Computed values

| Formula | System | Functional | Distance from the Ni atom to its nearest neighbour, Se (charge -1) [Å] | Displacement of the Ni atom from the lattice site (charge -1) [Å] |
|---|---|---|---|---|
| 2H-MoSe2 | Ni substituting for Mo (NiMo) | r2SCAN+rVV10 | 2.31 | 0.64 |